First-principles data

Formula & System & Functional & Remark & Infrared intensity (per cell, field normal to the surface) [km/mol] \\
\hline
SiO$_2$(101) (α-cristobalite, 4.9 single silanols/nm²) & band of the bend of OH bonded to Si (mixed with the Si-O stretch of OH bonded to Si; motion of the slab's own bonds; the higher in wavenumber of 2 such; 2 modes per cell) at the reacting site before the step Al-O-H* + HfCl4 → Al-O-HfCl3* + HCl (earlier: AlMe3 monomer binds at O-H and loses Me as CH4, then H2O replaces the grafted group's Me with OH, releasing CH4 (twice)), lateral cell size 1.6 nm² & rev-vdW-DF2 & not checked against measurements & 10 \\